Ga-Zn-O in the amorphous phase (Ga:Zn at. ratio 2:1), O atom (bonded to 3 Ga; 2.90 Å from the defect) at an O vacancy (charge 0; the missing O was bonded to 2 Ga and 2 Zn; nearest metals Ga at 1.4 Å, Ga at 1.6 Å, Zn at 2.1 Å, Zn at 2.6 Å and Ga at 3.4 Å) | r²SCAN (remark: not checked against measurements; a learned potential made the glass; with the core hole its sign may differ) | initial-state O 1s binding-energy shift (relative to its element's mean in the defect-free film) 0.18 eV | initial-state O 1s binding-energy shift (relative to the same atom without the defect) -0.26 eV
amorphous indium gallium zinc oxide with an atomic ratio of In:Ga:Zn = 2:1:1, O atom (bonded to 2 Ga and 2 Zn; 3.26 Å from the defect) at interstitial H (charge -1; as a hydroxyl; nearest metals Zn at 2.4 Å, Zn at 2.5 Å, In at 2.6 Å, In at 2.8 Å and In at 3.0 Å) | r²SCAN (remark: not checked against measurements; a learned potential made the glass; metals trap two of the electrons, and in HSE06 such forms are almost never as stable as charge +1; without the cell's charged background, about 0.2 eV higher per unit of positive charge; with the core hole its sign may differ) | initial-state O 1s binding-energy shift (relative to its element's mean in the defect-free film) 0.29 eV | initial-state O 1s binding-energy shift (relative to the same atom without the defect) -0.17 eV
amorphous In-Ga oxide (In:Ga = 3:1), O atom (bonded to 3 In and 1 Ga; 3.29 Å from the defect) at interstitial H (charge -1; as a hydroxyl; nearest metals In at 2.6 Å, In at 2.8 Å, In at 2.8 Å, In at 2.9 Å and Ga at 3.0 Å) | r²SCAN (remark: not checked against measurements; a learned potential made the glass; the structure isn't a minimum in HSE06; it may ionize in a larger cell; metals trap two of the electrons, and in HSE06 such forms are almost never as stable as charge +1; includes a lasting rearrangement of the glass; without the cell's charged background, about 0.2 eV higher per unit of positive charge; with the core hole its sign may differ) | initial-state O 1s binding-energy shift (relative to its element's mean in the defect-free film) 0.19 eV | initial-state O 1s binding-energy shift (relative to the same atom without the defect) 0.01 eV
amorphous Ga2O3, O atom (bonded to 3 Ga; 2.69 Å from the defect) at interstitial H (charge -1; as a hydroxyl; nearest metals Ga at 2.3 Å, Ga at 2.5 Å, Ga at 2.6 Å, Ga at 2.9 Å and Ga at 3.2 Å) | r²SCAN (remark: not checked against measurements; a learned potential made the glass; metals trap two of the electrons, and in HSE06 such forms are almost never as stable as charge +1; includes a lasting rearrangement of the glass; without the cell's charged background, about 0.2 eV higher per unit of positive charge; with the core hole its sign may differ) | initial-state O 1s binding-energy shift (relative to its element's mean in the defect-free film) -0.50 eV | initial-state O 1s binding-energy shift (relative to the same atom without the defect) -0.58 eV
In-Zn-O in the amorphous phase (In:Zn at. ratio 1:1), O atom (bonded to 3 In and 1 Zn; 2.58 Å from the defect) at an O vacancy holding one H (charge -1; as H on metal; the missing O was bonded to 2 In and 1 Zn; nearest metals In at 1.6 Å, In at 1.8 Å, Zn at 2.3 Å, In at 3.2 Å and In at 3.3 Å) | r²SCAN (remark: not checked against measurements; a learned potential made the glass; the structure isn't a minimum in HSE06; it may ionize in a larger cell; metals trap two of the electrons, and in HSE06 such forms are almost never as stable as charge +1; without the cell's charged background, about 0.2 eV higher per unit of positive charge; with the core hole its sign may differ) | initial-state O 1s binding-energy shift (relative to its element's mean in the defect-free film) -0.03 eV | initial-state O 1s binding-energy shift (relative to the same atom without the defect) -0.03 eV
InGaZnO4 quenched into the amorphous state at 270 K ps⁻¹, O atom (bonded to 2 In and 2 Zn; 2.97 Å from the defect) at an O vacancy holding one H (charge +1; as H on metal; the missing O was bonded to 1 In and 2 Zn; nearest metals Zn at 1.8 Å, In at 2.2 Å, Zn at 2.3 Å, In at 2.8 Å and Ga at 3.1 Å) | r²SCAN (remark: not checked against measurements; a learned potential made the glass; includes a lasting rearrangement of the glass; without the cell's charged background, about 0.2 eV higher per unit of positive charge; with the core hole its sign may differ) | initial-state O 1s binding-energy shift (relative to its element's mean in the defect-free film) -0.19 eV | initial-state O 1s binding-energy shift (relative to the same atom without the defect) 0.26 eV
amorphous indium gallium zinc oxide with an atomic ratio of In:Ga:Zn = 1:1:2, O atom (bonded to 1 In, 1 Ga and 2 Zn; 3.81 Å from the defect) at an O vacancy holding one H (charge +1; as H on metal; the missing O was bonded to 1 In and 3 Zn; nearest metals Zn at 1.8 Å, In at 2.1 Å, Zn at 2.3 Å, Zn at 2.5 Å and Zn at 3.6 Å) | r²SCAN (remark: not checked against measurements; a learned potential made the glass; without the cell's charged background, about 0.2 eV higher per unit of positive charge; with the core hole its sign may differ) | initial-state O 1s binding-energy shift (relative to its element's mean in the defect-free film) 0.41 eV | initial-state O 1s binding-energy shift (relative to the same atom without the defect) 0.23 eV
amorphous indium gallium zinc oxide with an atomic ratio of In:Ga:Zn = 2:1:3, O atom (bonded to 1 Ga and 3 Zn; 3.46 Å from the defect) at interstitial H (charge -1; as H on metal; nearest metals Zn at 1.6 Å, Zn at 1.9 Å, Zn at 2.8 Å, Zn at 3.0 Å and In at 3.1 Å) | r²SCAN (remark: not checked against measurements; a learned potential made the glass; the structure isn't a minimum in HSE06; usually not the lowest form at this charge; without the cell's charged background, about 0.2 eV higher per unit of positive charge; with the core hole its sign may differ) | initial-state O 1s binding-energy shift (relative to its element's mean in the defect-free film) 0.41 eV | initial-state O 1s binding-energy shift (relative to the same atom without the defect) 0.24 eV